First-principles data

formula  system  functional  remark  energy barrier for hopping into an adjacent W vacancy [eV]
substitutional boron on an tungsten site in a-Ta40W35Si25  sample mean, one value per site  PBEsol on r2SCAN geometries  not checked against measurements; a learned potential made the glass; some hops don't start from their lowest state; only 2 sites gave a value; sites were chosen for an easy hop of the host's atom  0.99
substitutional zirconium on an tungsten site in a-W36Si14N50  sample mean, one value per site  DFT-r2SCAN  not checked against measurements; a learned potential made the glass; sites were chosen for an easy hop of the host's atom  1.28
substitutional boron on an tungsten site in a-W2C  sample mean, one value per site  RPBE on r2SCAN geometries  not checked against measurements; a learned potential made the glass; sites were chosen for an easy hop of the host's atom  1.03
La on W's site in amorphous WSi2  mean over sites  DFT-r2SCAN  not checked against measurements; a learned potential made the glass; only 2 sites gave a value; sites were chosen for an easy hop of the host's atom  1.29
Ga on W's site in amorphous WSi2  mean over sites  RPBE on r2SCAN geometries  not checked against measurements; a learned potential made the glass; sites were chosen for an easy hop of the host's atom  0.58
substitutional germanium on an tungsten site in a-Ni55W45  sample mean, one value per site  DFT-r2SCAN  not checked against measurements; a learned potential made the glass; some hops end in hardly any well; only 1 site gave a value; sites were chosen for an easy hop of the host's atom  0.10
substitutional antimony on an tungsten site in a-W39Si23N38  sample mean, one value per site  PBEsol on r2SCAN geometries  not checked against measurements; a learned potential made the glass; some hops end in hardly any well; sites were chosen for an easy hop of the host's atom  1.32